hexagonal NaCuS (space group P63/mmc) by HSE06 hybrid DFT -> bulk elastic modulus 48 GPa
monoclinic Cs2KCdF6 (space group C2/m) by DFT-LDA -> electronic density of states near the Fermi level (within about 0.2 eV) 0.911 states/eV per atom
rhombohedral AgTaCl6 (space group R-3), biaxially strained by +1.5% in the (0001) plane by DFT (PBEsol) -> volume 25 Å^3/atom
tetragonal ordered Ba0.5Sr0.5Te (space group P4/mmm), at 1 GPa by r2SCAN meta-GGA -> dilatation ΔV/V -2.835 %
hexagonal HfTaB4 (space group P6/mmm) by AM05 (remark: doubtful: it includes the strain energy of another functional's geometry) -> ΔEf -1.0 eV atom⁻¹
monoclinic Nb2WCN2 (space group Pm) by r2SCAN meta-GGA -> electronic density of states near the Fermi level (within about 0.4 eV) 0.163 states/eV per atom
spinel CuGa2O4 (space group Fd-3m) by PBEsol+DMFT -> calculated energy band gap 4.5 eV; vs expt.: CuGa2O4 (amorphous): optical gap 3.59 eV (film, as-deposited by RF sputtering, not crystallized, Tauc plot)
monoclinic NaC2O2 (space group C2/m) by r2SCAN meta-GGA -> static dielectric constant κ 6
cubic CuAu3In8 (space group Pm-3m) by DFT (PBEsol) (remark: doubtful) -> alloy formation enthalpy from the Fm-3m parent compounds AuIn2 and CuIn2 -2.825 meV/atom
ZnGeO3 (space group Amm2) by r2SCAN meta-GGA -> static dielectric constant κ 6
Sr4MgZnAl2In4 (space group P1) by PET-OMat-S (machine-learned potential) -> bulk elastic modulus 34 GPa
Mg2AlNbO6 (space group Fm-3m) by mBJ -> conduction-band effective mass 0.86 mₑ
WC-type MoN, sheared by +1.5% between the [1-100] and [11-20] axes by r2SCAN meta-GGA -> calculated energy band gap 0.0 eV; vs expt.: unstrained MoN (phase not stated): band gap 0 eV (a metal, no gap)
CsKRb2Mg4Bi4 (space group I4mm), on the lattice of CsKRb2Mg4Sb4 by DFT (PBEsol) (remark: without LO-TO splitting) -> maximum zone-center phonon frequency (no LO-TO splitting) 255 cm-1
orthorhombic Y2GeSi2 (space group Immm) by HSE12s -> electronic density of states near the Fermi level (within about 0.2 eV) 0.238 states/eV per atom
tetragonal LuSb2O4Cl (space group P4/mmm), biaxially strained by +2.4% in the (100) plane by LC-ωPBE -> calculated minimum vertical band gap 7.099 eV
orthorhombic Si3Ge2Sn (space group Imm2) by DFT-LDA -> longitudinal wave velocity of the polycrystalline aggregate 5.874 km s⁻¹, polycrystalline transverse sound velocity 3.524 km s⁻¹, ΘD (elastic) 412.5 K
monoclinic Zr2TiS3H3Cl3 (space group Cm) by rVV10 -> conduction-band effective mass 1.71 mₑ
tetragonal Sr2Fe2OSe2F2 (space group I4/mmm) by r2SCAN meta-GGA -> largest local spin magnetic moment μ_spin 3.435 μB
tetragonal ScPt2Zn (space group I4/mmm), -2.25% uniaxial deformation along [100] by HSE06 hybrid DFT -> calculated energy band gap 0.0 eV
monoclinic TeCl (space group C2/m) by rev-vdW-DF2 -> calculated energy band gap 0.7 eV
SrCa3Zn2 (space group P4/mmm) by HSE03+SOC -> calculated energy band gap 0.0 eV
TiMo2CN2 (space group P3m1) by DFT (PBEsol) -> electronic density of states near the Fermi level (within about 0.2 eV) 0.391 states/eV per atom, spin polarization near the Fermi level -5.42 %, largest local spin magnetic moment μ_spin 0.118 μB
TiPtAg (space group I4mm) by RPA@r2SCAN -> ΔEf -0.5 eV atom⁻¹
monoclinic Rb2PbCd2Se4 (space group C2/m), +3% uniaxial deformation along [010] by r2SCAN meta-GGA -> lowest zone-center optical phonon frequency (negative if imaginary) 24.94 cm-1, mean high-frequency relative permittivity 5.657, isotropically averaged refractive index n(λ → ∞) 2.379
chalcopyrite ZnSnN2, biaxially strained by -0.5% in the (001) plane by HSE06 hybrid DFT (remark: without LO-TO splitting) -> maximum zone-center phonon frequency (no LO-TO splitting) 691 cm-1
orthorhombic Ge3TiO8 (space group Pmmm) by r2SCAN meta-GGA -> polycrystalline shear modulus in the Voigt-Reuss-Hill approximation 135.0 GPa, VRH Young's modulus 342.2 GPa, Poisson's ratio (Voigt–Reuss–Hill average) 0.267, longitudinal wave velocity of the polycrystalline aggregate 8.674 km s⁻¹, polycrystalline transverse sound velocity 4.890 km s⁻¹
cubic CdThF6 (space group Fm-3m) by r2SCAN+D3(BJ) -> ΔEf -3.6 eV atom⁻¹
tetragonal Pt5Al (space group P4/mmm) by HSE06 hybrid DFT -> calculated energy band gap 0.0 eV
IrAu3 (space group I4/mmm) by SOGGA -> basal-plane ρλ 9.127 10⁻¹⁶ Ω m², ρλ along the c-axis 10.83 10⁻¹⁶ Ω m²
rhombohedral AgNa2BiBr6 (space group R3), in the KNa2BiBr6 lattice by r2SCAN meta-GGA -> average nearest-neighbor distance 2.945 Å, average nearest-neighbor distance at the 6-coordinate Ag site 2.980 Å
tetragonal FeBe3 (space group P4/mmm), -1.6% uniaxial deformation along [110] by rev-vdW-DF2 (remark: not the ground state) -> net magnetization 0.0 Bohr magnetons per atom